First-principles data

compound, symmetry, case, method, remark, result, lab value
Zr2GeN4, "Pbam, no. 55", -, r2SCAN, -, net magnetization 0.00 μB per atom, -
CuReN2, P63/mmc, (10-11) surface, r2SCAN, may be polar, surface energy per unit area 2.57 J/m², -
V2O5, "Cm, no. 8", -, r2SCAN, -, electronic dielectric permittivity εel (r2SCAN meta-GGA) 4.84, V2O5 (Pmmn): electronic permittivity = 4
Cr2Fe2O9, "P-1, no. 2", -, r2SCAN+U+rVV10, -, B0 74 GPa, -
NbK4B3N6, "Im-3m, no. 229", -, r2SCAN, -, ΔEf -0.53 eV atom⁻¹, -
Ti3LaO6, "P212121, no. 19", -, r2SCAN+U, -, net magnetization 0.00 μB per atom, -
ScZr8Co9Ni3Sn9, P31m, -, PBEsol, -, modulus of rigidity 68 GPa; E 176 GPa, -
CoMn2WO6, R3, -, r2SCAN+U, -, modulus of rigidity 52 GPa; E 140 GPa, -